Compound  Space group  Case  Method  Result
monoclinic Bi2Si2O7  C2/m  -0.5% equibiaxial strain in (001)  HSE06  longest Si–X distance (X = first-shell neighbor) 1.644 Å; lattice strain Δd/d_0 of the (001) planes 0.601 %
orthorhombic Hf3SiO  Cmcm  at 3 gigapascals  r²SCAN  longest Si–X distance (X = first-shell neighbor) 2.773 Å; ΔV/V -1.631 %
orthorhombic Cu6SiGe  Pmm2  ε_[100] = -1%, uniaxial  r²SCAN  longest Si–X distance (X = first-shell neighbor) 2.642 Å; average lateral strain 0.355 %
orthorhombic PdNiPtSi2  Pmc2_1  +2.4% equibiaxial strain in (100)  r²SCAN  longest Si–X distance (X = first-shell neighbor) 3.097 Å; lattice strain Δd/d_0 of the (100) planes -3.020 %
zinc orthosilicate-V  -  -2.4% equibiaxial strain in (100)  r²SCAN  longest Si–X distance (X = first-shell neighbor) 1.685 Å; lattice strain Δd/d_0 of the (100) planes 2.070 %
orthorhombic barium silicide  Pnma  +1.5% equibiaxial strain in (010)  r²SCAN  longest Si–X distance (X = first-shell neighbor) 2.413 Å; lattice strain Δd/d_0 of the (010) planes -1.007 %
orthorhombic HfZr3Mo2Si4  Amm2  -2% equibiaxial strain in (001)  r²SCAN  longest Si–X distance (X = first-shell neighbor) 2.773 Å; lattice strain Δd/d_0 of the (001) planes 1.332 %
orthorhombic Ti4MoSi3  Cmmm  -  r²SCAN  longest Si–X distance (X = first-shell neighbor) 3.038 Å